First-principles data

At the r2SCAN+rVV10 with HSE06 band edges level, an orthorhombic TiGe2(001)/cubic ZnTe(110) stack (remark: this method failed a lab check: a barrier's change between two metals on one substrate) shows an electron barrier of 0.97 eV and a hole barrier of 1.06 eV. At the r2SCAN+rVV10 level, a Ru(0001) coating on Ca-terminated CaZrO3(010) shows a spacing of 2.31 Å. According to r2SCAN+rVV10 with HSE06 band edges, monoclinic InTaO4(110)/cubic LuNiSb(110) has a valence offset (film less substrate) of -4.34 eV and a conduction offset (film less substrate) of 0.67 eV. According to r2SCAN with HSE06 band edges, the PtBi2/4H-SiC(000-1) interface (remark: this method failed its lab check) has an electron barrier of 1.33 eV and a hole barrier of 1.80 eV. According to r2SCAN+rVV10, Fm-3m LiBr(110) on C2/m Al2O3(100) has a work of separation of 0.34 J/m², a shortest distance across of 2.20 Å and an interface dipole of 0.54 eV. At the r2SCAN+rVV10 level, tetragonal Ca4As2O(101) grown on trigonal Ag2BaS2(10-11) shows a work of separation of 1.29 J/m², a shortest distance across of 2.66 Å and an interface dipole of -0.30 eV. According to r2SCAN+rVV10, tetragonal Pt2Si(101) grown on hexagonal AuSn(10-10) has a work of separation of 1.76 J/m², a shortest distance across of 2.55 Å and a contact potential of 0.61 eV. According to r2SCAN+rVV10 with HSE06 band edges, I41/amd Sn(110) on Pnma SrCaGe(001) (remark: this method failed a lab check: a barrier's change between two metals on one substrate) has an electron barrier of 0.57 eV and a hole barrier of 0.28 eV.